First-principles data

Zr<sub>2</sub>Ni on GaAs (001) / r2SCAN with HSE06 band edges (remark: this method failed its lab check) / electron barrier height: 0.53 eV / hole barrier height: 0.70 eV
Pb(111) on NaCl(001) (rock salt structure) / r2SCAN+rVV10 with HSE06 band edges / electron barrier height: 2.73 eV
β-AlGaO<sub>3</sub>/β-(Al<sub>x</sub>Ga<sub>1−x</sub>)<sub>2</sub>O<sub>3</sub> (x = 0.375) (substrate: β-Al<sub>0.25</sub>Ga<sub>1.75</sub>O<sub>3</sub>(001)) / a dielectric-dependent hybrid + SOC / barrier height for electrons going from β-AlGaO<sub>3</sub> to β-Al<sub>0.75</sub>Ga<sub>1.25</sub>O<sub>3</sub>: -0.263 eV / calculated bandgap of β-AlGaO<sub>3</sub>: 6.114 eV / calculated bandgap of β-Al<sub>0.75</sub>Ga<sub>1.25</sub>O<sub>3</sub>: 5.806 eV
NiSi<sub>2</sub> on Si (111), with interfacial B / r2SCAN with HSE06 band edges (remark: this method failed its lab check) / electron barrier height: 1.03 eV / hole barrier height: 0.09 eV
amorphous La0.7Lu0.3O1.09N0.27 on GaN / r2SCAN (remark: a learned potential made the glass) / insulator density: 6.751 g/cc / electronic dielectric constant of the gate insulator: 4.531
P4/mmm FeNi(001) on Pm-3m ScPt3(100) / r2SCAN+rVV10 / work of separation W<sub>sep</sub>: 4.50 J/m² / minimum interfacial distance: 2.51 Å / contact potential difference Φ(FeNi) − Φ(ScPt<sub>3</sub>): -0.48 eV
Na<sub>3</sub>AgO<sub>2</sub> (001) [Ibam]/BaSrTi<sub>2</sub>O<sub>6</sub> (110) [I4mm] [perovskite (100)] interface / r2SCAN+rVV10 with HSE06 band edges / barrier height for holes going from Na<sub>3</sub>AgO<sub>2</sub> to BaSrTi<sub>2</sub>O<sub>6</sub>: 0.31 eV / barrier height for electrons going from BaSrTi<sub>2</sub>O<sub>6</sub> to Na<sub>3</sub>AgO<sub>2</sub>: -0.70 eV
amorphous SiO<sub>2</sub>/largely crystalline HfO<sub>2</sub> stack with an Mg–Sc oxide layer, 75% Mg and 25% Sc / r2SCAN (remark: a learned potential made the glass) / threshold voltage shift: -0.385 V / change in thickness on adding the layer: 1.621 Å / excess energy per cation over the crystalline oxide: 0.106 eV